First-principles data

1. NiRh2Sc [P4/mmm], constrained to the ScRh2Pt lattice: r2SCAN meta-GGA electronic DOS in a window of about ±0.2 eV centered on the Fermi energy 0.995 states/eV per atom, avg. Fermi velocity vF 3.366 10⁵ m/s, near-EF spin polarization -10.46 %, largest single-site spin moment (m_max) 0.723 μB, polarization-averaged intraband plasma energy 5.039 eV, ħω_p,ab 5.057 eV
2. Cd4S5Te2Zn3 [R3m]: GGA-PBEsol (remark: without LO-TO splitting) highest Γ-point phonon frequency 319 cm-1
3. CaCdNH [P63mc]: SevenNet-0 (machine-learned potential) second-order elastic constant C44 12.65 GPa, ν_VRH 0.309, polycrystalline longitudinal sound velocity 4.323 km/s, transverse acoustic velocity vT in polycrystalline form 2.274 km/s, elastic Debye temperature θD 302.9 K
4. MgPt2Ta [P4/mmm]: HSE06 hybrid DFT electronic DOS in a window of about ±0.2 eV centered on the Fermi energy 0.252 states/eV per atom, avg. Fermi velocity vF 9.357 10⁵ m/s